We ran r²SCAN on Sc4Nb4BiAs3 (Amm2) and found that its mean distance from As to its 9 nearest neighbours is 2.829 Å. We ran r²SCAN on Sc2Nb2BiAs (Cmcm) and found that its mean distance from As to its 9 nearest neighbours is 2.874 Å. We ran r²SCAN on Ca8BiAs3O2 (Amm2) and found that its mean distance from As to its 9 nearest neighbours is 3.184 Å. When ZrNbFe2AsP (Pmn21) is calculated with r²SCAN, the mean distance from As to its 9 nearest neighbours is 2.556 Å. We ran r²SCAN on Mg8SbAs3N2 (Amm2) and found that its mean distance from As to its 9 nearest neighbours is 2.908 Å. We ran r²SCAN on Mg8Sb3AsN2 (Amm2) and found that its mean distance from As to its 9 nearest neighbours is 2.956 Å.